| Compound | Symmetry | Case | Theory | Remark | Result |
|---|---|---|---|---|---|
| SiCl4 on GaN(10-10) with every top Ga capped by one OH and every top N capped by one H | - | coverage 1.01 per nm², reacted: split into SiOHCl3 (with OH from the surface, unbound) and Cl (on Ga), 1 Si-Cl bond opened | HSE06-D3//r²SCAN+rVV10 | not checked against measurements; other products may be lower | reactive adsorption energy relative to the gas-phase molecule (negative = exothermic) -1.83 eV |
| amorphous Al2O3 with 7.2 F per nm² | - | etch step HCl(g) → Cl (on 1 Al) + H (on 1 O) (HCl splitting its H-Cl bond, starting over Al and O), 1.11 nm² cell | r²SCAN+rVV10 | a surface atom is also pulled from its site; one patch of a glass that a learned potential made; the product has a lower form; the surface is metastable, as it has a lower form | change in surface-normal dipole per cell with products adsorbed vs. the pre-reaction surface (outward positive) -0.09 e Å |
| an N vacancy near the interface of SiO2 on GaN(1-100) | - | 6.2 Å into the GaN from interface 2, at a site bonded to 4 Ga | HISS | one site in one model; shallow levels aren't counted | stable charge state q at E_F = E_V (GaN) 3 e; stable charge state for the Fermi level at the GaN conduction band minimum -1 e |
| substitutional N on the O site in amorphous In-Ga-O (In:Ga = 2:1) | - | O site, first coordination shell in the undefected structure: 2 Ga (1.86, 1.94 Å) + 1 In (2.26 Å) | r²SCAN | a learned potential made the glass; not checked against measurements, and a related check on crystals missed; one site in one model | reaction energy for filling the oxygen vacancy with ½N2 (charge state 0 → -1, Fermi level at the CBM, negative if favorable) -0.34 eV; reaction energy for filling the oxygen vacancy with ½N2 (charge state +2 → -1, Fermi level at the CBM, negative if favorable) 1.45 eV |
| fluorinated monoclinic HfO2(-111), with 18.3 F per nm² | - | reaction Hf(HCOO)* + F* + HCOOH(g) → Hf(HCOO)2* + HF(g) at a top Hf atom (originally bonded to already come out onto the surface, 6.3 Å from its site, and has 6 F), in a rebuilt form of the surface, 1.31 nm² cell | ωB97M-V//r²SCAN+rVV10 | not checked against measurements; the surface has many rebuilt forms, and lower ones may exist; the surface is metastable, as it has a lower form | reaction energy of ligand uptake -0.77 eV |
| amorphous InGaZnO4 | - | O atom (bonded to 1 In and 2 Ga; 3.66 Å from the defect) at an O vacancy (charge 0; the missing O was bonded to 1 In, 2 Ga and 1 Zn; nearest metals In at 1.6 Å, Zn at 2.0 Å, Ga at 2.3 Å, Ga at 2.5 Å and Ga at 2.8 Å) | r²SCAN | such values missed their lab check; a learned potential made the glass | ¹⁷O quadrupole coupling constant (C_Q) 4.87 MHz; η_Q 0.53 |
| clean copper (111) surface | - | H2 adsorbed on a full inhibitor layer of 3-hexyne (bound by hexyne → C6H9* + ½ H2; 2.7 per nm²), 1.48 nm² periodic slab model | rev-vdW-DF2//r²SCAN+rVV10 | r2SCAN+rVV10 missed its lab check on layers' densities and losses | adsorption energy for molecular (undissociated) adsorption, negative if favorable -0.05 eV |
| adsorbed layer of 1,3-C6H8 on Ru(0001) | - | 1.59 nm² cell, chd: 1,3-cyclohexadiene | RPBE//rev-vdW-DF2 | not checked against measurements | coverage-averaged adsorption energy at 0.6/nm², per adsorbate, negative when stable -0.75 eV; coverage-averaged adsorption energy at 1.3/nm², per adsorbate, negative when stable -0.60 eV; coverage-averaged adsorption energy at 1.9/nm², per adsorbate, negative when stable -0.49 eV; coverage-averaged adsorption energy at 2.5/nm², per adsorbate, negative when stable -0.34 eV; coverage-averaged adsorption energy at 4.4/nm², per adsorbate, negative when stable 0.81 eV |
| cubic Y2O3 | Ia-3 | vacancy of O, charge +1, spin 1/2, about C1 symmetry, nucleus: O with 4 Y at 2.24 to 2.34 Å, 2.31 Å from the atom with the most spin | HSE | - | PAW-sphere p spin population of the atom 0.006 electrons |
| amorphous In-Ga-Zn oxide (In:Ga:Zn = 4:2:3) | - | In atom (neighbours O at 2.06, 2.06, 2.07 and 2.07 Å; nearest metal Ga at 3.18 Å; 4.78 Å from the defect) at an O vacancy (charge +1; the missing O was bonded to 1 In, 1 Ga and 1 Zn; nearest metals Ga at 1.9 Å, Zn at 2.3 Å, In at 2.6 Å, Zn at 3.0 Å and In at 3.5 Å) | r²SCAN | not checked against measurements; a learned potential made the glass; it may ionize in a larger cell; this method's Ga and In couplings were 30 to 70% too small in two measured radicals; the isotropic part lacks core polarization; this form is never the stable one in HSE06 | ¹¹⁵In isotropic hyperfine coupling constant 152 MHz; principal value of A(¹¹⁵In) with the smallest magnitude 151 MHz; principal hyperfine parameter A_ii of ¹¹⁵In (second largest in magnitude) 151 MHz; largest-magnitude eigenvalue of the In-115 hyperfine matrix 155 MHz |
| indium-doped wurtzite GaN (4.17% of cation sites) | - | stress-free, one Ga46In2N48 SQS, homogeneous ferroelectric reversal along the path through the layered-hexagonal nonpolar reference | GGA-PBEsol | the same calculation in r2SCAN+rVV10 missed its lab check; real films switch at far lower fields | E_c (intrinsic, max. path slope, forward) 38.7 MV/cm; intrinsic coercive field for backward switching, from the steepest slope of the energy path 38.7 MV/cm |
| amorphous HfO2 with 6.7 OH/nm² | - | reaction O-H* + HfCp2Me2 → O-Hf(C5H5)Me2* + CpH (HfCp2Me2 = bis(cyclopentadienyl)dimethylhafnium) at a full inhibitor layer of acetylacetone (enol) (bound by Hacac + OH* → C5H7O2* + H2O; 3.3 per nm²), supercell area 1.19 nm², p_gas = 10 Pa | transition-state theory on r²SCAN+rVV10 | not checked against measurements; from a constrained structure, not a true saddle; one patch of a glass that a learned potential made; the final products' energy is unknown; with estimated vibrations | log10 of the net turnover frequency in s⁻¹ at 150 °C, neglecting competing reactions -45.6; log10 of the net turnover frequency in s⁻¹ at 250 °C, neglecting competing reactions -37.4; log10 of the net turnover frequency in s⁻¹ at 350 °C, neglecting competing reactions -31.8 |
| Si(111) slab with every first-layer Si singly terminated by H | - | O atom (in C2H5O2; bonded to H and C) of reacted acetic acid (turned into C2H5O2 (with H from the slab, on Si)), θ = 0.87 nm⁻² | PBEsol ΔSCF on r²SCAN+rVV10 geometries | not checked against measurements; other products may be lower | change in oxygen 1s binding energy from that of oxygen bonded to hydrogen and carbon in AcOH vapor -2.43 eV |
| cleavage of the GeBr3–Cl bond in gas-phase GeClBr3 | - | - | CCSD(T)//ωB97X-D3(BJ) | not checked against measurements | D_0 3.69 eV |
| Ge on Se's site in free-standing monolayer 1T-PtSe2 | - | - | r²SCAN+rVV10 | an unsure charge correction; such values missed their lab check | (-1/-2) defect level above the top of the valence band 2.19 eV; (-1/-2) defect level below the bottom of the conduction band -0.61 eV; ε(-1/-2) − E_vac -3.76 eV |
| reaction Mo(CH3C(CH2)(CH3)N)((CH3)3CN)(N(CH3)2)2* → Mo((CH3)3CN)(N(CH3)2)2* + CH3C(CH2)(CH3)N* on Mo(111) | - | - | optB88-vdW//rev-vdW-DF2 | the same calculation in rev-vdW-DF2 missed its lab check; further bonds break past the saddle | energy barrier for the surface reaction from the adsorbed initial state 0.21 eV |
| product complex of the gas-phase protolysis Ti(N(CH3)2)4 + CH3OH → Ti(N(CH3)2)3(CH3O) + HN(CH3)2 | - | multiplicity: singlet | PBE0-D3(BJ)//ωB97X-D3(BJ) | not checked against measurements | enthalpy change from the free reactants at 298 K -93.4 kJ mol⁻¹ |
| 4-atom cluster of iridium on an α-cristobalite SiO2(101) slab terminated with 4.9 single silanols nm⁻² | - | most stable cluster geometry obtained, surface reaction not included | HSE06+D3(BJ)//r²SCAN+rVV10 | the same calculation in r2SCAN+rVV10 missed its lab check; may include a change of the surface itself; rests on an intact structure that is metastable against reacting with the surface | average adatom–adatom binding energy per atom of the cluster, isolated-adatom reference (positive = attractive) 2.31 eV |
| zinc blende Ga0.75Sc0.25N with B on 8.33% of the cation sites | - | stress-free, one quasi-random Ga32Sc12B4N48 cell | LDA | not checked against measurements | energy relative to the wurtzite phase 37.3 meV per formula unit |
| sphalerite ZnTe | - | Mg_Zn center | r²SCAN+rVV10 | - | QTAIM charge of the Mg atom with the defect in the 0 charge state 1.60 e |
| the gas-phase dissociation CF3C≡CF⁻ → CF3CC⁻ + F | - | parent molecule: tetrafluoropropyne | ωB97M-V//ωB97X-D3(BJ) | not checked against measurements | fragmentation energy at 0 K 2.43 eV |
| gaseous InMe2(NiPr2)⁺ | - | doublet, cation of: (diisopropylamido)dimethylindium | ωB97X-D3(BJ) | - | ZPVE 7.266 eV |
| TiN(111) with a full monolayer of O at the next-layer N lattice sites and 1/3 ML H bonded to O | - | tetrakis(dimethylamido)hafnium adsorbed, 0.93 nm² periodic slab model | RPBE//r²SCAN+rVV10 | not checked against measurements; a lower, reacted state exists | adsorption energy for molecular (undissociated) adsorption, negative if favorable 0.26 eV |
| [Ge(H3SiO4)(OH)3]⁰(aq) | - | tetrahedral, singlet, ligand bound by 1 O, protonated at O ×3; ligand, in any protonation state: silicate | B3LYP-D4/C-PCM with no outer waters | - | Ge-O(ligand) coordination bond length 1.760 Å; minimum germanium–oxygen bond length to an OH ligand 1.767 Å; maximum Ge–OH bond distance 1.774 Å |
| bare NiSi(010), in the setting Pnma, whose b is the shortest axis | - | C atom (in C5H5; bonded to H and 2 C, and to Ni of the surface; one of 4 alike) of reacted MgCp2 (split into C5H5Mg (on Ni) and C5H5 (on Ni and Si)), coverage 0.89 per nm² | PBEsol ΔSCF on r²SCAN+rVV10 geometries | not checked against measurements; the thin slab distorts; the surface is metastable, as it has a lower form; other products may be lower | core-level C 1s binding-energy shift (relative to C bonded to H, 2 C and Mg in gaseous MgCp2, after adding the adsorbate-free surface's work function) -0.86 eV |
| Si adatom on Mo/Si-terminated A15 Mo3Si(100) | - | lowest-energy termination, no surface reconstruction | r²SCAN | not checked against measurements | effective formation energy, measured from the perfectly stoichiometric bulk crystal at 300 °C 0.76 eV |
| amorphous Ga-Zn oxide (Ga:Zn = 1:5) | - | Zn atom (bonded to 4 O; 3.51 Å from the defect) at interstitial H (charge -1; as H on metal; nearest metals Zn at 1.7 Å, Zn at 1.8 Å, Zn at 2.6 Å, Zn at 3.3 Å and Zn at 3.3 Å) | LAK on r²SCAN geometries | such values missed their lab check; a learned potential made the glass; usually not the lowest form at this charge | QCC C_Q for Zn-67 7.8 MHz |
| slab model of the orthorhombic Pca21 ZrO2 (101) surface (free-standing, 4 cation layers) | - | P ∥ c, OH⁻(ads) on the P+ face and H⁺(ads) on the P− face, 1 of each per 37 Å² cell | r²SCAN+rVV10 | not checked against measurements | average bond length of 2-fold coordinated O at the negative polar surface 1.99 Å; average partial charge (Bader) of O with cation coordination number 2 at the negative polar surface -1.25 e; average bond length of 3-fold coordinated O at the negative polar surface 2.14 Å; average partial charge (Bader) of O with cation coordination number 3 at the negative polar surface -1.32 e; d_avg(OH–cation) for 2-fold coordination at the negative polar surface 2.23 Å; mean Bader charge on OH bonded to 2 cations at the negative polar face -0.70 e |
| intermetallic Al3Ti | I4/mmm, No. 139 | off-center F_Al, Al 4d site, D0_22 structure | r²SCAN + defect scattering theory | not checked against measurements | isotropic average of the dilute-limit defect resistivity per at.% 23.3 μΩ cm per at.%; dρ_0,a/dc (c → 0) 21.8 μΩ cm per at.%; c-axis residual resistivity per atomic percent in the dilute limit 26.4 μΩ cm per at.% |
| amorphous In2O3 | - | O atom (bonded to 4 In at 2.08 to 2.56 Å), defect-free, quenched sample 1 | r²SCAN with semicore states | such values missed their lab check; a learned potential made the glass | ¹⁷O quadrupole coupling constant (C_Q) 2.97 MHz |
| an adatom of H on free-standing monolayer PdS2 (pentagonal) | - | - | HSE | - | lowest-energy charge state for a mid-gap Fermi level 0.00 e; highest thermodynamically stable charge state 1 e; stable charge state, min. -1 e |
| HCO/C49-TiSi2(021) (Si-terminated, a < c < b) | - | - | rev-vdW-DF2 | this method missed its lab check | ΔE_f (vs. CH4(g), H2O(g), H2(g)) 1.26 eV |